Simulation summary

With HSE06, we obtain for monoclinic ordered SrPb2I5.5Br0.5 [#6] (remark: doubtful: it includes the strain energy of another functional's geometry) a ΔH_mix relative to SrPb2Br6 (R-3m) and SrPb2I6 (R-3m) of -8.107 meV per atom.